First-principles data

Formula; Case; Method; Remark; Electric quadrupole coupling constant C_Q of the O-17 nucleus [MHz]
glassy InGaZnO4; "O atom (bonded to 2 In, 1 Ga and 1 Zn; to 1 In, 1 Ga and 1 Zn without the defect; 2.72 Å from the defect) at interstitial H (charge -1; as H on metal; nearest metals Zn at 1.8 Å, In at 1.8 Å, In at 2.6 Å, In at 3.2 Å and Ga at 3.3 Å)"; LAK on r2SCAN geometries; "such values missed their lab check; a learned potential made the glass; usually not the lowest form at this charge; includes a lasting rearrangement of the glass; the sign means little, as η is near 1"; -2.31